Simulation summary

With HISS, we obtain for MgSrCu<sub>2</sub> (P6<sub>3</sub>/mmc) (using the MgLaCu<sub>2</sub> cell parameters) a D(E) averaged from about 0.2 eV below to about 0.2 eV above E<sub>F</sub> of 0.364 states/eV per atom.
With mBJ, we obtain for SnSi<sub>2</sub>Ge<sub>3</sub> (I-4m2) (-2% [001] uniaxial strain) a theoretical E<sub>g</sub> (direct) of 0.674 eV.
With DFT-r2SCAN, we obtain for Ag2CuAsO4 (I-4) a V/N of 14 A^3/atom.
Calculations on ordered Cd<sub>0.6</sub>Mg<sub>0.4</sub>S<sub>0.2</sub>Te<sub>0.8</sub> (R3m) with DFT-PBEsol (remark: without LO-TO splitting) yield an ω<sub>max</sub>(Γ) of 354 cm-1.
With DFT-r2SCAN, we obtain for WMoIrNi (Pmmm) a V/N of 14 A^3/atom.
With DFT (LDA), we obtain for Ta2PtGa3 (R-3m) (on the lattice of Ta2PtCu3) a D(E) averaged from about 0.2 eV below to about 0.2 eV above E<sub>F</sub> of 0.346 states/eV per atom.
With N12, we obtain for W<sub>2</sub>Co (I4/mcm) a D(E) averaged from about 0.2 eV below to about 0.2 eV above E<sub>F</sub> of 0.920 states/eV per atom.
Calculations on ScHfRu<sub>2</sub> (Immm) with PBEsol+DMFT yield a maximum dynamically screened moment of a d shell in the paramagnetic state of 0.000 μ_B, a largest equal-time local magnetic moment of any d shell of 1.431 μ_B and a m*/m<sub>band</sub> of 1.058.
With DFT-r2SCAN, we obtain for baddeleyite (ZrO<sub>2</sub>) (-1.2% [010] uniaxial strain) a largest Zr–ligand distance in the first coordination shell of 2.270 Å and a strain averaged over the two transverse directions of 0.592 %.
Calculations on MgCdZn2O4 (R3m) with PET-MAD-S 1.6 (machine-learned potential) yield a bulk modulus B of 127 GPa.
With PET-MAD-S 1.6 (machine-learned potential), we obtain for ScPdSi (P6<sub>3</sub>/mmc) a bulk modulus B of 121 GPa.
With DFT-r2SCAN, we obtain for RbAgI<sub>2</sub>O<sub>6</sub> (Pm) (using the RbKI<sub>2</sub>O<sub>6</sub> cell parameters) (remark: without LO-TO splitting) an ω<sub>max</sub>(Γ) of 797 cm-1.
With PET-OMAD-S (machine-learned potential), we obtain for Zr<sub>2</sub>S (P6<sub>3</sub>/mmc) (-0.75% [0001] uniaxial strain) a lowest zone-centre optic mode frequency (negative when imaginary) of 67.23 cm-1.
Calculations on MoGeO2 (C2/m) with MS0 (remark: doubtful) yield a D(E) averaged from about 0.4 eV below to about 0.4 eV above E<sub>F</sub> of 0.399 states/eV per atom.
With rVV10, we obtain for In<sub>2</sub>GeF<sub>4</sub> (I4/mmm) a theoretical E<sub>g</sub> of 1.3 eV.
With DFT-HSE06, we obtain for ZnZrRh (P4/nmm) a V/N of 16 A^3/atom.